Calculated properties

When trigonal LaPdTl (space group P31m, No. 157) is calculated with HSE06, the electronic density of states near the Fermi level (within about 0.4 eV) is 0.538 states/eV per atom.
We ran HISS on the (10-10) facet of hexagonal AlNi₅ (space group P-62m, No. 189) (film 14.9 angstroms in thickness) and found that its net magnetization is 0.68 Bohr magnetons per atom.
When MoCoNi2 (space group Cmcm) is calculated with MACE-MPA-0 (machine-learned potential) (remark: without LO-TO splitting), the highest optical phonon frequency at Γ is 240 cm-1.
When Rh2Pt4In5Sn3 (space group Pm) is calculated with HISS, the electronic density of states near the Fermi level (within about 0.4 eV) is 0.323 states/eV per atom.
We ran PBEsol on a Lu_Zr center (7-fold site) in tetragonal Te₄Zr₅ (space group I4/m, No. 87) (1/15 substitution) and found that its electronic density of states near the Fermi level (within about 0.4 eV) is 0.673 states/eV per atom.
When CaPdAgSi2 (space group I-4m2) is calculated with PBEsol, the C33 is 173.6 GPa, the C44 is 47.88 GPa, the VRH Poisson's ratio is 0.323, the speed of sound (longitudinal, polycrystalline) is 5.275 km/s, the polycrystalline transverse sound velocity is 2.700 km/s and the elastic Debye temperature θD is 345.2 K.
When tetragonal AsSU (space group P4/nmm, No. 129) is calculated with TM, the electronic density of states near the Fermi level (within about 0.2 eV) is 1.375 states/eV per atom, the electron spin polarization in an energy window around EF is 78.55 % and the maximum site-projected spin moment is 2.203 μB. As measured, AsSU (P4/nmm) has an ordered moment of 1.2 μB (ZrSiS type, for U).
When BaCaSn (space group Pnma) is calculated with HSE06, the atomic volume is 38.4 Å^3/atom.
When an Y_La center in rhombohedral Cu₃LaS₃ (space group R-3, No. 148) (1/4 substitution) is calculated with N12, the calculated largest gap near EF is 1.566 eV and the calculated E_gap (HOMO-LUMO) is 1.566 eV.
We ran PBEsol on trigonal AgLaO₈SSe (space group P3m1, No. 156) and found that its formation enthalpy is -1.55 eV per atom.
When the (11-20) facet of rhombohedral InO₃Sc (space group R3m, No. 160) (film 5.1 angstroms in thickness) is calculated with LDA, the calculated energy gap is 1.86 eV.
When Y4Zr3O12 (space group P-1) is calculated with SevenNet-l3i5+D3(BJ) (machine-learned potential), the atomic volume is 13.4 Å^3/atom.
We ran r2SCAN-L on rhombohedral Cu₂MgPtSc₄ (space group R-3m, No. 166) and found that its electronic density of states near the Fermi level (within about 0.4 eV) is 0.786 states/eV per atom.
When MoPdRh7 (space group Imm2) is calculated with PBEsol, the atomic volume is 13.8 Å^3/atom.
We ran PET-OMat-S+D3(BJ) (machine-learned potential) on the (10-10) facet of hexagonal manganese(II) selenide (MnSe) (space group P6₃mc, No. 186) (film 3.6 angstroms in thickness) (remark: not the ground state) and found that its surface energy per unit area is 0.51 J/m².
We ran LDA on orthorhombic BeHg₃S₂Te₂ (space group Amm2, No. 38) (remark: doubtful: the cell and its end members may not have kept one structure) and found that its mixing energy relative to BeHg₃Te₄ and BeHg₃S₄ in the Amm2 structure is 51.10 meV per atom.
When the (11-20) facet of trigonal ordered In₀.₅Al₀.₅As₀.₅Sb₀.₅ (space group P3m1, No. 156) (film 8.6 angstroms in thickness) is calculated with HISS+SOC, the E_vac − E_VBM is 5.43 eV.
We ran vdW-DF3-opt1 on the (110) facet of tetragonal GaNiV (space group I4mm, No. 107) (film 11.3 angstroms in thickness) and found that its electronic density of states near the Fermi level (within about 0.2 eV) is 0.906 states/eV per atom.
When the (100) facet of monoclinic Cu₂InPd₈ (space group C2/m, No. 12) (film 13.2 angstroms in thickness) is calculated with HSE06 (remark: doubtful), the electronic density of states near the Fermi level (within about 0.2 eV) is 0.443 states/eV per atom.
We ran HSE12s on Nb2B3 (space group Cmcm) and found that its electronic density of states near the Fermi level (within about 0.2 eV) is 0.237 states/eV per atom.
We ran PBEsol on the (001) facet of orthorhombic AuSn (space group Pnma, No. 62) (film 11.1 angstroms in thickness) and found that its surface energy per unit area is 0.71 J/m².
We ran LDA on a 2D sheet of rhombohedral vanadium diselenide (VSe₂) (space group R3m, No. 160) (thickness of 3 layers) and found that its electronic density of states near the Fermi level (within about 0.2 eV) is 0.572 states/eV per atom, its electron spin polarization in an energy window around EF is -19.01 % and its maximum site-projected spin moment is 0.751 μB.
We ran HSE06 on Co substituting for Mo in 2H-MoSe2 (space group P63/mmc) (1 in 8) and found that its calculated E_gap (HOMO-LUMO) is 0.165 eV, its total spin moment per cell is 1 μB and its maximum site-projected spin moment is 1.903 μB.
We ran TM on the (010) facet of monoclinic AsS₂Sn₆Te₃ (space group C2/m, No. 12) (film 19.1 angstroms in thickness) (remark: doubtful: it includes the strain energy of another functional's geometry) and found that its surface energy per unit area is 0.33 J/m².
When the (11-20) surface of TiPd4Al3 (space group R-3m) (10.9 Å film) is calculated with r2SCAN+SOC (remark: doubtful: it includes the strain energy of another functional's geometry), the surface energy per unit area is 1.43 J/m².
When orthorhombic cesium lead tribromide (CsPbBr₃) (space group Cmcm, No. 63) is calculated with HISS+SOC, the calculated direct band gap is 3.177 eV.
When a Hg_In center in tetragonal InMgPt₂ (space group P4/mmm, No. 123) (1/8 substitution) is calculated with HSE06, the substitutional energy is 0.66 eV.
We ran SG4 on the (010) facet of monoclinic BaCs₂I₄ (space group C2/m, No. 12) (film 12.7 angstroms in thickness) (remark: doubtful: it includes the strain energy of another functional's geometry) and found that its surface energy per unit area is 0.18 J/m².
When a neutral V_Pd center in tetragonal Pd₄Ti₄Zn (space group I4/mmm, No. 139) (27-site supercell) is calculated with HSE06, the electronic density of states near the Fermi level (within about 0.4 eV) is 0.573 states/eV per atom.
When monoclinic Ga₂S₅ (space group C2/m, No. 12) is calculated with r2SCAN+D3(BJ), the GH is 17.96 GPa and the modulus of elasticity (Hill average) is 43.47 GPa.
We ran r2SCAN on the (100) facet of monoclinic Ag₅Br₂F₃ (space group C2/m, No. 12) (film 5.1 angstroms in thickness) and found that its surface energy per unit area is 0.30 J/m².
We ran r2SCAN+rVV10 on an Au_Fe center in alpha-BFO (1/8 substitution) and found that its total spin moment per cell is 3 μB and its maximum site-projected spin moment is 3.877 μB.